diamond-cubic Ge (Fd-3m), Si on Ge's site next to interstitial F, at the measured lattice, charge +1, C1 symmetry; PBEsol; Si–F bond length at the defect (64-site supercell, single k-point) 1.707 Å